Simulation summary

Within HSE06 ΔSCF on r2SCAN+rVV10 geometries, an N atom (in C2H6N; bonded to 2 C, and to 2 Ga of the surface) of reacted SiMe2(NMe2)2 (split into C4H12NSi (on Ga and O) and C2H6N (on Ga)) on beta-Ga2O3 (010) (clean surface) (coverage 0.73 per nm²) (remark: its lab check passed, but had no case like this; the surface is metastable, as it has a lower form; other products may be lower) is found to have an EB(N 1s) (adsorbate-free surface E_vac = 0, calibrated to one experimental line) of 405.06 eV. A Rh dopant on a Ge site in tetragonal germania (charge 0, spin 1/2, about D2h symmetry, nucleus: Ge with 6 O at 1.86 to 1.91 Å, 3.45 Å from the atom with the most spin, mean of 4 alike) was studied in DD-PBE0 on HSE06 geometries (remark: the isotropic part lacks core polarization), where its isotropic ⁷³Ge hyperfine constant equals 1.71 MHz and its ⁷³Ge dipolar hyperfine constant T (A∥ = a_iso + 2T) equals -0.02 MHz. A Ni dopant on a Zr site in baddeleyite (zirconium dioxide) (net spin 2 μB at charge -2 and 1 μB at charge -3) was studied in HISS (remark: one vibration describes it poorly; from an extrapolated curve; such values missed their lab check), where its dimensionless Huang–Rhys coupling constant S for the defect relaxing in charge state -3 from its charge -2 geometry equals 68. A Pd dopant on a Si site in hafnon (hafnium silicate) was studied in DD-RSH-CAM, where its ZPL position for hole capture by a center of charge -2 equals 4.54 eV, its reorganization energy for hole capture by the q = -2 defect equals 1.18 eV, its mean phonon energy ħω for hole capture at q = -2 equals 70 meV, its lower-bound Huang-Rhys factor for capture of a hole by the defect with charge -2 equals 16.9, its classical energy barrier for hole capture by multiphonon emission at charge -2 equals 2.39 eV and its peak emission energy Eem for hole capture at charge -2 (if radiative) equals 3.36 eV. the gas-phase protolysis ReF6 + HI → ReF5I + HF was studied in r2SCAN-D4//ωB97X-D3(BJ) (remark: the same calculation in ωB97M-V missed its lab check on activation energies; strong spin-orbit coupling is left out), where its activation enthalpy at 298 K relative to the separated reactants on the doublet surface equals 97.5 kJ mol⁻¹. Within HSE06 (relaxed in HSE06), the chlorine-on-oxygen substitutional defect in amorphous indium-gallium-zinc oxide (In:Ga:Zn molar ratio of 1:1:4) (at an O site originally bonded to Zn at 1.91 Å, Zn at 1.92 Å, In at 2.08 Å, Fermi level at the conduction band minimum, against ½Cl2 and ½O2) (remark: a learned potential made the glass; not checked against measurements; one site in one model; includes a lasting rearrangement of the glass) is found to have an energy required to form the defect in charge state +1 of 0.53 eV. the protolytic equilibrium [Sn(C2H6O7P2)(H2O)3] ⇌ H⁺ + [Sn(C2H6O7P2)(OH)(H2O)]⁻ + H2O in aqueous medium (ligand, in any protonation state: 1-hydroxyethane-1,1-diphosphonate) was studied in r2SCAN-D4/SMD//B3LYP-D4 with no outer waters and a literature proton hydration energy (remark: the same calculation in ωB97M-V/SMD missed its lab check; the method's mean absolute error on like measurements is 4.0 log units), where its pKa (25 °C) equals 0.1. Within HSE06 on r2SCAN geometries, an O atom (bonded to 1 Ga and 2 Zn; 3.40 Å from the defect) at interstitial H (charge +1; as a hydroxyl; nearest metals Ga at 2.4 Å, Zn at 2.6 Å, Zn at 2.9 Å, Ga at 3.2 Å and Zn at 3.2 Å) in amorphous gallium-zinc oxide (1:1 Ga:Zn) (remark: such values missed their lab check; a learned potential made the glass; includes a lasting rearrangement of the glass) is found to have a ¹⁷O quadrupolar coupling constant C_Q of 4.65 MHz. Within HSE06-D3(BJ)//r2SCAN+rVV10, the reaction O-H* + InMe2(dmp) → O-InMe(dmp)* + CH4 (first ligand exchange; dmp = 3-dimethylaminopropyl) on amorphous InGaZnO4 surface with 6.9 OH groups per square nanometer (1.16 nm² cell) (remark: one patch of a glass that a learned potential made) is found to have an E_LUMO − E_vac of the slab after reaction, with any gaseous byproduct removed of -3.13 eV. The band of the C-H stretch of CH2 bonded to C and two Ru (the lower in wavenumber of 2 such; one mode per cell) at the reacting site after the step ZnEt2 → ZnEt* + Et* on Ru(0001)-(2×2)-O (hcp hollow, 1/4 ML) (1.0 nm² cell) was studied in rev-vdW-DF2 (remark: the product may have lower forms), where its mean internuclear distance r of the bonds taking part in the stretch equals 1.128 Å. ZrO2 (polar orthorhombic Pca2₁) doped with La on 6.25% of the cation sublattice and charge-balanced by vacancies on 1.56% of O sites ((111) film at 0% biaxial strain, one quasi-random Zr30La2O63 cell, uniform polarization reversal with the polar and spacer layers swapping roles) was studied in r2SCAN+rVV10, where its transition-state cell volume normalized per cation site equals 34.52 Å3 and its theoretical band-gap energy (at the transition state) equals 4.02 eV. Within LAK on r2SCAN geometries, an O atom (bonded to 3 In and 1 Ga; 3.24 Å from the defect) at an O vacancy (charge +2; the missing O was bonded to 2 In and 1 Ga; nearest metals Ga at 2.0 Å, In at 2.3 Å, In at 2.5 Å, Ga at 2.7 Å and In at 3.0 Å) in amorphous indium-gallium oxide (2:1 In:Ga) (remark: such values missed their lab check; a learned potential made the glass) is found to have a ¹⁷O quadrupolar coupling constant C_Q of 1.50 MHz. The reaction Ta(NMe2)5 → Ta(NMe2)4* + NMe2* (dissociative adsorption) on SiO2(0001) (α-quartz, bare, siloxane termination) (1.44 nm² cell) was studied in rev-vdW-DF2//r2SCAN+rVV10 (remark: not checked against measurements), where its reactant adsorption energy (negative if bound) equals -0.62 eV. gaseous RuCl2Br (name: bromodichlororuthenium) was studied in G0W0@ωB97X-D3(BJ)//ωB97X-D3(BJ) (remark: not checked against measurements), where its binding energy of occupied level 7, counted from the highest, with levels of like energy grouped equals 11.4 eV, its binding energy of occupied level 8, counted from the highest, with levels of like energy grouped equals 11.5 eV, its binding energy of occupied level 9, counted from the highest, with levels of like energy grouped equals 12.0 eV, its binding energy of occupied level 10, counted from the highest, with levels of like energy grouped equals 12.5 eV, its binding energy of occupied level 11, counted from the highest, with levels of like energy grouped equals 12.6 eV and its binding energy of occupied level 12, counted from the highest, with levels of like energy grouped equals 13.2 eV. Be diffusion by exchange with a vacancy in orthorhombic zirconium disilicide [Cmcm] (on Si's site, paired with a vacancy of Si, axes c < a < b) was studied in DFT-r2SCAN (remark: this method missed its lab check), where its activation energy of diffusion at a fixed vacancy concentration equals 1.62 eV. an SnS-type monolayer of SnS (at +4% biaxial strain, in a form that is relaxed from a start with the two planes slid opposite ways, and the metals close together between the chalcogens, on the polar form's lattice) was studied in DFT-r2SCAN (remark: not checked against measurements), where its energy measured from that of the polar phase equals 205.95 meV per 4-atom cell.